r2SCAN+rVV10 shifted to the HSE06 gap predicts that WBa5N5 (space group No. 12) has a static refractive index n(0) of 3.10, an electronic contribution to the dielectric constant of 9.63, an index of refraction at 589 nm of 2.48, an optical anisotropy Δn in the long-wavelength limit of 0.843, a Δn at 589 nm of 0.234 and an E_onset (direct absorption, α = 1/μm) of 0.64 eV.
r2SCAN+rVV10 shifted to the HSE06 gap gives K4Ru2OCl10 (potassium μ-oxo-bis(pentachlororuthenate(IV))) (space group No. 139) a static refractive index n(0) of 2.31, an electronic contribution to the dielectric constant of 5.34, an optical anisotropy Δn in the long-wavelength limit of 1.063, a Δn at 589 nm of 3.071, an E_onset (direct absorption, α = 1/μm) of 1.83 eV and a theoretical absorption onset relative to the band gap of 0.26 eV.
r2SCAN+rVV10 shifted to the HSE06 gap predicts that IrMgKCl6 (space group No. 163) has a static refractive index n(0) of 1.79, an electronic contribution to the dielectric constant of 3.19, an index of refraction at 589 nm of 1.82, an optical anisotropy Δn in the long-wavelength limit of 0.029, a Δn at 589 nm of 0.035 and an Abbe number (ν_d) of 30.
r2SCAN shifted to the HSE06 gap gives PaZnF6 (space group No. 225) a static refractive index n(0) of 1.43, an electronic contribution to the dielectric constant of 2.04, an index of refraction at 589 nm of 1.44, an Abbe number (ν_d) of 70, an E_onset (direct absorption, α = 1/μm) of 5.81 eV and a theoretical absorption onset relative to the band gap of 2.28 eV.
r2SCAN+U shifted to the HSE06 gap predicts that Sr2ZrVO6 (space group P-1) has a static refractive index n(0) of 2.12, an electronic contribution to the dielectric constant of 4.51, an index of refraction at 589 nm of 2.20, an optical anisotropy Δn in the long-wavelength limit of 0.077, a Δn at 589 nm of 0.103 and an E_onset (direct absorption, α = 1/μm) of 2.49 eV.
r2SCAN+rVV10 shifted to the HSE06 gap predicts that HgCsSbCl6 (space group No. 149) has a static refractive index n(0) of 1.85, an electronic contribution to the dielectric constant of 3.43, an index of refraction at 589 nm of 1.92, an optical anisotropy Δn in the long-wavelength limit of 0.016, a Δn at 589 nm of 0.021 and an Abbe number (ν_d) of 19.
r2SCAN+U shifted to the HSE06 gap gives CoTaO4 (space group P2/c) a static refractive index n(0) of 2.37, an electronic contribution to the dielectric constant of 5.64, an index of refraction at 589 nm of 2.48, an optical anisotropy Δn in the long-wavelength limit of 0.096, a Δn at 589 nm of 0.114 and an Abbe number (ν_d) of 17.
r2SCAN+rVV10 shifted to the HSE06 gap predicts that Fr2RbTlCl6 (space group Fm-3m) has a static refractive index n(0) of 1.71, an electronic contribution to the dielectric constant of 2.92, an index of refraction at 589 nm of 1.74, an Abbe number (ν_d) of 29, an E_onset (direct absorption, α = 1/μm) of 4.17 eV and a theoretical absorption onset relative to the band gap of 0.36 eV.
r2SCAN+rVV10 shifted to the HSE06 gap gives InGeF3 (space group No. 4) a static refractive index n(0) of 1.99, an electronic contribution to the dielectric constant of 3.95, an index of refraction at 589 nm of 2.10, an optical anisotropy Δn in the long-wavelength limit of 0.255, a Δn at 589 nm of 0.356 and an Abbe number (ν_d) of 11.
r2SCAN+U+rVV10 shifted to the HSE06 gap gives Mn2AtCl3 (space group No. 164) a static refractive index n(0) of 1.96, an electronic contribution to the dielectric constant of 3.82, an index of refraction at 589 nm of 2.01, an optical anisotropy Δn in the long-wavelength limit of 0.012, a Δn at 589 nm of 0.013 and an Abbe number (ν_d) of 25.
r2SCAN shifted to the HSE06 gap predicts that CuPH2Se4 (space group No. 1) has a static refractive index n(0) of 2.57, an electronic contribution to the dielectric constant of 6.60, an index of refraction at 589 nm of 2.94, an optical anisotropy Δn in the long-wavelength limit of 0.153, a Δn at 589 nm of 0.311 and an E_onset (direct absorption, α = 1/μm) of 2.35 eV.
r2SCAN+rVV10 shifted to the HSE06 gap predicts that HgCl2·H2O (space group No. 36) has a static refractive index n(0) of 1.83, an electronic contribution to the dielectric constant of 3.33, an index of refraction at 589 nm of 1.87, an optical anisotropy Δn in the long-wavelength limit of 0.164, a Δn at 589 nm of 0.179 and an Abbe number (ν_d) of 23.
r2SCAN shifted to the HSE06 gap + spin-orbit coupling predicts that TaTe4I (space group No. 2) has a static refractive index n(0) of 4.11, an electronic contribution to the dielectric constant of 16.9, an index of refraction at 589 nm of 3.69, an optical anisotropy Δn in the long-wavelength limit of 0.961, a Δn at 589 nm of 2.527 and an E_onset (direct absorption, α = 1/μm) of 0.68 eV.
r2SCAN+rVV10 shifted to the HSE06 gap predicts that HoSmRb2Se4 (space group No. 10) has a static refractive index n(0) of 2.28, an electronic contribution to the dielectric constant of 5.18, an index of refraction at 589 nm of 2.43, an optical anisotropy Δn in the long-wavelength limit of 0.114, a Δn at 589 nm of 0.159 and an E_onset (direct absorption, α = 1/μm) of 3.33 eV.
r2SCAN+U shifted to the HSE06 gap predicts that WNa2F7 (space group No. 15) has a static refractive index n(0) of 1.53, an electronic contribution to the dielectric constant of 2.35, an index of refraction at 589 nm of 1.53, an optical anisotropy Δn in the long-wavelength limit of 0.022, a Δn at 589 nm of 0.080 and an E_onset (direct absorption, α = 1/μm) of 2.71 eV.
r2SCAN+rVV10 shifted to the HSE06 gap predicts that NpIn2TlBr6 (space group No. 146) has a static refractive index n(0) of 2.03, an electronic contribution to the dielectric constant of 4.12, an index of refraction at 589 nm of 2.10, an optical anisotropy Δn in the long-wavelength limit of 0.008, a Δn at 589 nm of 0.000 and an Abbe number (ν_d) of 19.